DFT results

| Formula | Space group | Theory | Electron-phonon coupling λ with 0.05 holes per atom in r2SCAN | Logarithmic mean energy of the phonons that couple with 0.05 holes per atom in r2SCAN [meV] | Superconducting temperature by anisotropic theory with 0.05 holes per atom in r2SCAN [K] | Superconducting temperature with 0.05 holes per atom in r2SCAN [K] | experiment |
|---|---|---|---|---|---|---|---|
| SnTe | Pnma | r2SCAN | 0.54 | 6.6 | 1.1 | 1.1 | SnTe (Fm-3m): superconducting temperature 0.21 K (2e+21 carriers per cm³) |
| Cu$_{2}$HgGeTe$_{2}$Se$_{2}$ | C2 | r2SCAN | 0.18 | 8.6 | 0.0 | 0.0 | - |
| Cu$_{2}$CdSnTe$_{3}$S | Cm | r2SCAN | 0.154 | 8.9 | 0.0 | 0.0 | - |
| CuHg$_{2}$BS$_{4}$ | I$\bar{4}$ | r2SCAN | 0.433 | 13.5 | 0.8 | 0.7 | - |
| Cu2CdGeSe2S2 | C2 | r2SCAN | 0.13 | 12.2 | 0.0 | 0.0 | - |
| Tb$_{2}$MgS$_{4}$ | Fd$\bar{3}$m | r2SCAN | 0.184 | 15.6 | 0.0 | 0.0 | - |
| InAl2P3 | Cc | r2SCAN | 0.263 | 22.0 | 0.0 | 0.0 | - |
| ZnAl$_{4}$As$_{4}$Se | R3m | r2SCAN | 0.324 | 19.3 | 0.2 | 0.2 | - |
| orthorhombic GeS | - | r2SCAN | 0.78 | 13.8 | 7.0 | 6.6 | - |
| Cu$_{2}$MgSnSe$_{4}$ | I$\bar{4}$ | r2SCAN | 0.135 | 10.0 | 0.0 | 0.0 | - |
| half-Heusler YNiBi | F$\bar{4}$3m | r2SCAN | 0.12 | 16.1 | 0.0 | 0.0 | - |
| Be2Si2AsP3 | C2 | r2SCAN | 0.322 | 35.3 | 0.3 | 0.3 | - |
| Ca$_{3}$MgSe$_{4}$ | P4/mmm | r2SCAN | 0.218 | 11.7 | 0.0 | 0.0 | - |
| RhGeS | P21/c | r2SCAN | 0.311 | 19.9 | 0.1 | 0.1 | - |
| AgZnInSe$_{3}$ | Cm | r2SCAN | 0.099 | 10.9 | 0.0 | 0.0 | - |
| MgHg$_{4}$Te$_{5}$ | I$\bar{4}$m2 | r2SCAN | 0.168 | 4.9 | 0.0 | 0.0 | - |
| chalcopyrite AgAlTe$_{2}$ | - | r2SCAN | 0.251 | 8.3 | 0.0 | 0.0 | - |
| GeSb2Se4 | R3m | r2SCAN | 0.387 | 8.8 | 0.3 | 0.3 | - |
| GaGeSe | R-3m | r2SCAN | 0.336 | 13.9 | 0.6 | 0.2 | - |
| cinnabar-type HgSe | P3221 | r2SCAN | 0.202 | 6.0 | 0.0 | 0.0 | - |
| Cd$_{4}$TeSe$_{2}$S | I$\bar{4}$2m | r2SCAN | 0.186 | 6.8 | 0.0 | 0.0 | - |
| Li$_{2}$CdSnS$_{4}$ | Pmn2$_{1}$ | r2SCAN | 0.319 | 9.5 | 0.0 | 0.0 | - |
| AgCuHgGeS$_{4}$ | I$\bar{4}$ | r2SCAN | 0.178 | 10.2 | 0.0 | 0.0 | - |
| 6H-SiC | P63mc | r2SCAN | 0.268 | 59.7 | 0.0 | 0.0 | SiC (phase not stated): superconducting temperature 1.4 K (B-doped) |